Simulation summary

According to r2SCAN+rVV10, K3Ac3ZrS8 [R-3m] has an electron band mass of 0.80 mₑ.
At the r²SCAN level, aluminum hydride (AlH$_3$) [#227] shows an electron band mass of 0.53 mₑ.
At the r²SCAN level, barium bismuth oxide (Ba$_5$Bi$_5$O$_{13}$) [#5] shows an electron band mass of 0.90 mₑ.
At the r2SCAN+rVV10 level, rubidium mercury telluride (Rb$_2$Hg$_3$Te$_4$) [#60] shows an electron band mass of 0.20 mₑ.
According to r2SCAN+U, radium calcium iron oxide (RaCaFe$_4$O$_8$) [#162] has an electron band mass of 24.00 mₑ.
At the r²SCAN level, rubidium potassium plutonium oxide (Rb$_4$KPu$_3$O$_{12}$) [#229] shows an electron band mass of 2.10 mₑ.
According to r2SCAN+rVV10, Rb3Ho3HfS8 [R-3m] has an electron band mass of 0.63 mₑ.
At the r2SCAN+rVV10 level, barium palladium selenide (BaPdSe$_2$) [#63] shows an electron band mass of 0.45 mₑ.
At the r²SCAN level, EuScGe2O7 [C2] shows an electron band mass of 19.00 mₑ.
According to r2SCAN+rVV10, cesium platinum sulfide (CsPtS$_2$) [#63] has an electron band mass of 2.00 mₑ.
At the r2SCAN+U level, thallium vanadium oxide (Tl$_2$V$_5$O$_{13}$) [#107] shows an electron band mass of 3.40 mₑ.
According to r2SCAN+rVV10, C$_{16}$H$_{14}$N$_4$O$_4$ [#2] has an electron band mass of 21.00 mₑ.
At the r2SCAN+rVV10 level, Rb2Y2HfS6 [C2/m] shows an electron band mass of 0.71 mₑ.
According to r²SCAN, holmium molybdenum boride (HoMoB$_4$) [#55] has an electron band mass of 0.54 mₑ.
At the r²SCAN level, BaMnO$_2$Se [#63] shows an electron band mass of 6.20 mₑ.
According to r2SCAN+rVV10, MgBrCl [#12] has an electron band mass of 0.34 mₑ.
At the r²SCAN level, NASICON Na$_4$Zr$_2$Si$_3$O$_{12}$ shows an electron band mass of 0.59 mₑ.
According to r2SCAN+rVV10, rubidium dysprosium zirconium sulfide (Rb$_3$Dy$_3$ZrS$_8$) [#166] has an electron band mass of 0.74 mₑ.
According to r²SCAN, sodium manganese antimonide (NaMnSb) [#129] has an electron band mass of 1.20 mₑ.
At the r2SCAN+U level, AgNiCrF6 [P-31c] shows an electron band mass of 3.30 mₑ.
According to r2SCAN+rVV10, CsPuSeS [#160] has an electron band mass of 11.00 mₑ.
According to r2SCAN+U+rVV10, Ba2FeO3Br [P4/nmm] has an electron band mass of 39.00 mₑ.
According to r²SCAN, K$_2$ZnSiO$_4$ [#29] has an electron band mass of 0.45 mₑ.
According to r2SCAN+U, potassium thallium uranium bromide (K$_2$TlUBr$_8$) [#10] has an electron band mass of 3.30 mₑ.
At the r²SCAN level, strontium indium rhenium nitride (Sr$_2$InReN$_4$) [#2] shows an electron band mass of 1.60 mₑ.
At the r²SCAN level, strontium silver vanadium oxide (SrAgVO$_4$) [#11] shows an electron band mass of 1.50 mₑ.
At the r2SCAN+rVV10 level, monocarboaluminate (Ca$_4$Al$_2$(CO$_3$)(OH)$_{12}$·5H$_2$O) shows an electron band mass of 0.56 mₑ.
At the r²SCAN level, SrVO2(PO4) [P21/c] shows an electron band mass of 13.00 mₑ.
According to r2SCAN+rVV10, potassium radium tin telluride (K$_2$RaSnTe$_4$) [#121] has an electron band mass of 0.41 mₑ.
At the r²SCAN level, SrMgP3O2N5 [P21/c] shows an electron band mass of 0.69 mₑ.
According to r2SCAN+rVV10, AgVBr6 [R-3] has an electron band mass of 1.00 mₑ.
At the r²SCAN level, potassium barium protactinium oxide (KBa$_2$PaO$_5$) [#71] shows an electron band mass of 1.50 mₑ.